Calculations on Ti2Sn [P63/mmc] with BEEF-vdW yield a density of states within about 0.2 eV of the Fermi energy of 0.593 states/eV per atom.
With v2-sregTM, we obtain for V6MoFe [P4/mmm] a density of states within about 0.2 eV of the Fermi energy of 1.009 states/eV per atom.
Calculations on Ba2Nb5O9 [P4/mmm] (+0.75% equibiaxial strain in (100)) with r2SCAN meta-GGA yield a density of states within about 0.4 eV of the Fermi energy of 0.178 states/eV per atom, a strain-induced change in total energy of 1.911 meV per atom and an average of the two in-plane principal stresses (tension taken as positive) of 2.998 GPa.
With optB88-vdW, we obtain for C22H24S2 [P-1] (pressurized to 1.5 GPa) (remark: doubtful) a hole effective mass (harmonic mean over directions) of 2.608 m0.